{"compound": "Si dangling bond back-bonded to two C and one O near the SiO2/3C-SiC(001) interface", "system": "0.8 Å into the 3C-SiC from interface 2", "method": "HSE06", "remark": "one site in one model; this method failed its lab check", "effective Hubbard correlation energy U of the defect at charge 0 [eV]": 1.09}
{"compound": "an As vacancy near the interface of pseudomorphic In0.5Ga0.5As on InP(001)", "system": "0.8 Å into the In0.5Ga0.5As from interface 1, at a site bonded to 1 Ga + 3 In", "method": "HISS", "remark": "one site in one model; the same calculation in HSE06 missed its lab check", "effective Hubbard correlation energy U of the defect at charge +2 [eV]": -0.40, "effective Hubbard correlation energy U of the defect at charge +1 [eV]": 1.13, "effective Hubbard correlation energy U of the defect at charge 0 [eV]": 0.00}
{"compound": "substitutional N on the O site near the interface of Al2O3 on Al0.25Ga0.75N(0001)", "system": "1.0 Å into amorphous Al2O3 from interface 1, Ga face (0001) of Al0.25Ga0.75N against Al2O3, site bonded to 2 Al + 1 Ga", "method": "HISS", "remark": "one site in one model; not converged with the cell's size; the same calculation in HSE06 missed its lab check", "effective Hubbard correlation energy U of the defect at charge 0 [eV]": 1.80}
{"compound": "V_Ga near the interface of Al2O3 with the (110) face of In0.5Ga0.5As", "system": "interface 1 (Al2O3 on the upper (110) face of In0.5Ga0.5As), 1.0 Å into In0.5Ga0.5As, bonded to 3 As + 1 O", "method": "HSE06", "remark": "one site in one model; the defect moves or rebonds away from this site; includes a wider rearrangement of the stack; not converged with the cell's size; this method missed its lab check", "effective Hubbard correlation energy U of the defect at charge +2 [eV]": -0.13, "effective Hubbard correlation energy U of the defect at charge +1 [eV]": 0.89, "effective Hubbard correlation energy U of the defect at charge 0 [eV]": -0.67}
{"compound": "V_Ga near the interface of HfO2 with the (0001) face of GaN", "system": "GaN (0001) Ga-face against HfO2, interface 1, 6.1 Å into GaN, site bonded to 4 N", "method": "HISS", "remark": "one site in one model; the defect moves or rebonds away from this site; a broken-symmetry spin state; the same calculation in HSE06 missed its lab check", "effective Hubbard correlation energy U of the defect at charge +2 [eV]": -0.98, "effective Hubbard correlation energy U of the defect at charge +1 [eV]": 0.40}